DFT results

HfTiRh6 (space group P4/mmm), neutral Hf vacancy, 32-atom cell
functional: SOGGA11
density of states within about 0.4 eV of the Fermi level: 0.992 states/eV per atom